r²SCAN run on WPt6Ni (space group P4/mmm), neutral H interstitial, 32-atom cell, from the pure elements finished: formation energy = 0.53 eV
TM run on NbCo2Sn (space group Pmma, No. 51), neutral V_Nb (14-fold site), 32-atom host supercell, chemical potentials taken from the elemental phases (remark: doubtful: it includes the strain energy of another functional's geometry) finished: formation energy = 0.74 eV